First-principles data

[r²SCAN] PdBe5 (F-43m), spin-orbit: if heavy: lowest principal value of ρe-ph at room temperature from r2SCAN with any correction for spin-orbit interaction = 23.68 μΩ·cm, resistivity anisotropy ρ_max/ρ_min (r2SCAN, with any spin-orbit correction) = 1.00, ρph(77 K) from Ziman's formula (r2SCAN, with any SOC correction) = 1.62 μΩ·cm, temperature coefficient of the phonon-limited resistivity at room temperature = 0.484 % per K, r2SCAN Drude scattering time τ of electrons at room temperature, including any SOC correction = 19.5 fs, plasma energy ħω_p calculated with r2SCAN, including any SOC shift = 3.26 eV
[r²SCAN] yttrium ruthenium boride YRu3B2 (P6/mmm, No. 191): B0 = 236 GPa
[ensemble Monte Carlo (on r2SCAN's valleys corrected by HSE06)] AlCd2InSb2Te2 (C2, No. 5), bands: hse06, direction: fastest, kelvin: 300, field: 100, length: 50: electron peak velocity v_peak = 1.45 10⁷ cm/s, electric field to reach 90% of the maximum electron drift velocity = 5.4 kV/cm, electron peak-velocity field = 7.6 kV/cm, electron drift velocity reduction from E_peak to 2E_peak = 21 %, electron drift velocity vd at E = 100 kV/cm = 0.50 10⁷ cm/s, average electron energy at 100 kV/cm = 0.769 eV
[HSE] CaGeN2 (R-3m, No. 166): calculated direct band gap = 3.16 eV
[r²SCAN] B1 PbTe: electronic contribution to the dielectric constant = 23.30 [measured: electronic permittivity 32.8 (NaCl type, 300 K)]
[r2SCAN+rVV10] ThSnN (P4/nmm): calculated VBM–CBM gap = 0.00 eV
[GGA-PBEsol] WC-type NNb: line resistivity at 8 nm linewidth and 300 K (square cross-section) = 78.1 μΩ·cm
[HSE] calcium cobalt nitride Ca3CoN3 (P6_3/m, No. 176): calculated direct band gap = 2.12 eV